compound, symmetry, system, functional, result
Ba2Zr2N5, #123, keeping the Ba2Zr2O5 lattice, SevenNet-0 (machine-learned potential), polycrystalline shear modulus in the Voigt-Reuss-Hill approximation 34.73 GPa; isotropic Young's modulus in the Voigt–Reuss–Hill (VRH) scheme 94.65 GPa; elastic modulus C11 181.0 GPa; elastic modulus C12 143.1 GPa; elastic modulus C13 88.21 GPa; elastic modulus C33 111.4 GPa
LaScO2Se, #63, -, GGA-PBEsol, formation energy from the elements -3.06 eV per atom
Mg2InSbN4, Pmn21, -, GGA-PBEsol, electron band mass 0.14 m₀
Co2NiPtAl4, #25, -, r2SCAN meta-GGA, density of states N(E) averaged over approximately E_F ± 0.2 eV 0.238 states/eV per atom; DOS spin polarization near E_F 22.79 %; maximum spin magnetic moment on a single atom 1.017 Bohr magnetons